Relaxed structures from a DFT study of O on F's site next to Y on Ca's site in CaF2 (Fm-3m)

They can include metastable forms, forms that only their symmetry keeps from distorting, and reference structures, such as a clean host or a free molecule. Many lattices were held, and may come from another functional. Learned potentials proposed many of the starting structures, and made any amorphous part.

A supercell with the defect (23 Ca, 47 F, 1 O and 1 Y atoms, charge +1, net moment 1 μB), relaxed in r2SCAN:
72
Lattice="2.7193 5.4386 8.1578 -5.4386 -2.7193 8.1578 10.8771 -2.7193 2.7193" pbc="T T T"
Ca 2.76 -0.018 2.738
F 1.367 1.349 4.044
F -1.361 -1.369 4.057
F 1.365 -1.371 4.055
F 4.103 -1.367 4.074
F 9.56 -1.425 4.095
F 6.83 -1.344 4.081
F 4.079 1.354 4.072
Ca -0.008 -0.011 5.425
Ca 5.443 0.015 5.429
Ca 2.721 2.686 5.417
Ca 8.13 -2.716 5.473
F -1.434 -1.362 6.787
F 1.331 -1.358 6.788
F 9.511 -1.363 6.799
F 4.051 -1.326 6.776
F 6.786 -1.344 6.792
F 1.348 1.361 6.775
F 4.087 1.397 6.795
F 6.807 1.355 6.801
Ca 5.401 -2.643 8.098
Ca 2.705 0.021 8.148
Ca -0.002 -2.715 8.151
Ca 8.164 -0.002 8.162
Ca -0.029 2.683 8.155
Ca 5.481 2.687 8.165
Y 2.7 5.402 8.19
F 1.47 -4.079 9.525
F 6.633 -4.108 9.545
F -4.118 -1.424 9.465
F -1.386 -1.359 9.511
F 6.795 -1.387 9.509
F 9.514 -1.371 9.521
F 1.339 -1.348 9.514
F 4.07 -1.318 9.506
F 6.823 1.348 9.523
F -1.373 1.355 9.523
F 1.355 1.381 9.516
F 4.088 1.381 9.519
F 9.548 1.352 9.509
F 1.4 4.096 9.497
F 4.064 4.097 9.495
F 6.83 4.067 9.518
O 4.122 -4.129 9.573
F 12.281 1.342 9.58
Ca 8.158 -2.701 10.877
Ca 2.708 -2.646 10.893
Ca -0.01 0.005 10.873
Ca 5.451 -0.004 10.879
Ca 2.729 2.677 10.907
Ca 8.194 2.713 10.883
F 4.084 -1.384 12.245
F 1.354 -1.335 12.239
F 4.086 1.341 12.242
F 6.817 1.349 12.228
F 1.354 1.359 12.237
F 6.8 -1.389 12.253
F -1.362 1.358 12.261
F 9.552 1.355 12.252
Ca 5.438 -2.71 13.621
Ca 2.714 0.001 13.602
Ca 8.157 0.004 13.603
Ca 0.004 2.714 13.571
Ca 5.435 2.719 13.583
F 4.081 -1.366 14.948
F 6.793 1.374 14.933
F 6.802 -1.371 14.979
F -1.398 1.409 15.012
F 1.334 1.362 14.953
F 4.061 1.357 14.957
F 9.507 1.374 14.986
Ca 5.429 -0.012 16.257

A supercell with the defect (23 Ca, 47 F, 1 O and 1 Y atoms, charge +1, net moment 1 μB), relaxed in HSE06:
72
Lattice="2.7193 5.4386 8.1578 -5.4386 -2.7193 8.1578 10.8771 -2.7193 2.7193" pbc="T T T"
Ca 2.759 -0.018 2.739
F 1.365 1.349 4.043
F -1.362 -1.37 4.056
F 1.367 -1.372 4.054
F 4.102 -1.369 4.074
F 9.565 -1.431 4.088
F 6.833 -1.343 4.083
F 4.079 1.357 4.073
Ca -0.007 -0.011 5.424
Ca 5.442 0.015 5.429
Ca 2.719 2.688 5.418
Ca 8.132 -2.716 5.471
F -1.432 -1.36 6.786
F 1.329 -1.358 6.787
F 9.511 -1.362 6.797
F 4.054 -1.325 6.777
F 6.785 -1.346 6.793
F 1.349 1.364 6.773
F 4.084 1.397 6.795
F 6.807 1.355 6.801
Ca 5.406 -2.643 8.098
Ca 2.705 0.02 8.147
Ca -0.004 -2.715 8.151
Ca 8.164 -0.002 8.161
Ca -0.026 2.684 8.155
Ca 5.48 2.686 8.165
Y 2.707 5.402 8.19
F 1.453 -4.08 9.525
F 6.633 -4.111 9.549
F -4.118 -1.426 9.462
F -1.39 -1.361 9.512
F 6.797 -1.385 9.51
F 9.513 -1.371 9.52
F 1.338 -1.345 9.513
F 4.069 -1.327 9.504
F 6.823 1.346 9.523
F -1.371 1.357 9.524
F 1.355 1.38 9.514
F 4.09 1.381 9.519
F 9.553 1.353 9.509
F 1.408 4.101 9.493
F 4.059 4.101 9.491
F 6.825 4.068 9.517
O 4.117 -4.14 9.581
F 12.286 1.347 9.585
Ca 8.159 -2.701 10.877
Ca 2.703 -2.647 10.891
Ca -0.011 0.006 10.873
Ca 5.451 -0.005 10.88
Ca 2.729 2.677 10.906
Ca 8.193 2.714 10.882
F 4.084 -1.385 12.243
F 1.352 -1.336 12.238
F 4.085 1.338 12.241
F 6.818 1.347 12.231
F 1.356 1.362 12.235
F 6.8 -1.393 12.254
F -1.363 1.359 12.263
F 9.553 1.354 12.252
Ca 5.437 -2.711 13.62
Ca 2.713 0.001 13.601
Ca 8.157 0.004 13.605
Ca 0.005 2.716 13.572
Ca 5.435 2.719 13.584
F 4.079 -1.367 14.947
F 6.793 1.375 14.941
F 6.801 -1.367 14.982
F -1.399 1.414 15.016
F 1.331 1.359 14.952
F 4.062 1.359 14.956
F 9.511 1.376 14.987
Ca 5.424 -0.01 16.259

A supercell with the defect (23 Ca, 47 F, 1 O and 1 Y atoms, charge +1, net moment 1 μB), relaxed in PBEsol:
72
Lattice="2.7193 5.4386 8.1578 -5.4386 -2.7193 8.1578 10.8771 -2.7193 2.7193" pbc="T T T"
Ca 2.76 -0.019 2.735
F 1.366 1.348 4.043
F -1.363 -1.372 4.058
F 1.365 -1.37 4.054
F 4.101 -1.369 4.07
F 9.56 -1.431 4.105
F 6.83 -1.345 4.083
F 4.081 1.353 4.071
Ca -0.011 -0.01 5.423
Ca 5.444 0.014 5.427
Ca 2.722 2.684 5.417
Ca 8.126 -2.716 5.479
F -1.454 -1.361 6.786
F 1.318 -1.358 6.785
F 9.509 -1.361 6.803
F 4.044 -1.322 6.774
F 6.779 -1.345 6.794
F 1.348 1.361 6.772
F 4.087 1.399 6.794
F 6.809 1.357 6.801
Ca -0.004 -2.71 8.145
Ca 5.386 -2.643 8.1
Ca 2.703 0.022 8.147
Ca 8.162 0 8.163
Ca -0.03 2.68 8.155
Ca 5.481 2.689 8.163
Y 2.684 5.402 8.191
F 1.501 -4.084 9.529
F 6.591 -4.102 9.544
F -4.12 -1.425 9.458
F -1.388 -1.36 9.51
F 1.34 -1.354 9.511
F 6.796 -1.383 9.511
F 9.512 -1.373 9.524
F 4.066 -1.313 9.506
F -1.371 1.355 9.524
F 1.354 1.376 9.514
F 4.09 1.384 9.518
F 6.821 1.351 9.521
F 9.55 1.353 9.511
F 1.4 4.096 9.498
F 4.064 4.099 9.492
F 6.848 4.069 9.515
O 4.14 -4.131 9.576
F 12.28 1.336 9.585
Ca 2.724 -2.65 10.892
Ca 8.156 -2.693 10.883
Ca -0.006 -0.001 10.871
Ca 5.452 -0.002 10.878
Ca 2.73 2.676 10.905
Ca 8.198 2.71 10.886
F 4.091 -1.383 12.246
F 1.358 -1.339 12.237
F 4.085 1.34 12.242
F 6.819 1.349 12.226
F 1.357 1.359 12.235
F 6.8 -1.389 12.257
F -1.359 1.352 12.258
F 9.551 1.352 12.254
Ca 5.439 -2.709 13.624
Ca 2.717 -0.001 13.604
Ca 8.158 0.004 13.604
Ca 0.004 2.708 13.563
Ca 5.432 2.719 13.581
F 1.333 1.361 14.948
F 6.789 1.376 14.925
F 4.085 -1.365 14.95
F 6.808 -1.37 14.982
F -1.4 1.421 15.014
F 4.062 1.359 14.962
F 9.509 1.373 14.99
Ca 5.444 -0.009 16.261

A supercell with the defect (23 Ca, 47 F, 1 O and 1 Y atoms, charge +1, net moment 1 μB), relaxed in RPBE:
72
Lattice="2.7193 5.4386 8.1578 -5.4386 -2.7193 8.1578 10.8771 -2.7193 2.7193" pbc="T T T"
Ca 2.76 -0.02 2.735
F 1.366 1.347 4.042
F -1.362 -1.371 4.056
F 1.366 -1.37 4.055
F 4.102 -1.371 4.073
F 9.553 -1.422 4.097
F 6.83 -1.344 4.082
F 4.081 1.354 4.071
Ca -0.01 -0.011 5.423
Ca 5.443 0.015 5.428
Ca 2.722 2.685 5.416
Ca 8.127 -2.716 5.476
F -1.441 -1.361 6.786
F 1.324 -1.358 6.786
F 9.51 -1.362 6.799
F 4.046 -1.322 6.774
F 6.782 -1.344 6.794
F 1.348 1.362 6.772
F 4.086 1.398 6.795
F 6.808 1.356 6.801
Ca -0.003 -2.713 8.149
Ca 5.393 -2.643 8.1
Ca 2.703 0.022 8.147
Ca 8.163 -0.001 8.163
Ca -0.03 2.681 8.155
Ca 5.481 2.689 8.165
Y 2.69 5.405 8.187
F 1.476 -4.08 9.527
F 6.625 -4.102 9.541
F -4.117 -1.422 9.464
F -1.389 -1.361 9.51
F 6.795 -1.385 9.51
F 9.512 -1.373 9.52
F 1.34 -1.35 9.511
F 4.067 -1.321 9.506
F 6.822 1.349 9.525
F -1.372 1.355 9.524
F 1.354 1.379 9.514
F 4.09 1.379 9.518
F 9.55 1.355 9.511
F 1.398 4.096 9.499
F 4.067 4.095 9.495
F 6.841 4.068 9.517
O 4.126 -4.132 9.576
F 12.275 1.34 9.577
Ca 8.156 -2.699 10.879
Ca 2.718 -2.65 10.892
Ca -0.008 0.002 10.871
Ca 5.453 -0.004 10.88
Ca 2.73 2.676 10.905
Ca 8.197 2.712 10.885
F 4.09 -1.381 12.246
F 1.356 -1.338 12.238
F 4.086 1.339 12.242
F 6.819 1.349 12.23
F 1.357 1.359 12.236
F 6.8 -1.39 12.255
F -1.36 1.355 12.259
F 9.551 1.352 12.254
Ca 5.439 -2.709 13.623
Ca 2.716 0 13.604
Ca 8.158 0.004 13.605
Ca 0.004 2.713 13.568
Ca 5.433 2.719 13.583
F 6.792 1.375 14.935
F 4.082 -1.365 14.95
F 6.807 -1.369 14.981
F -1.398 1.413 15.009
F 1.332 1.361 14.951
F 4.063 1.36 14.96
F 9.507 1.374 14.99
Ca 5.438 -0.009 16.262
